Calculated properties

1. NiHf (P21/m): HSE06 average volume per atom 16.1 Å^3/atom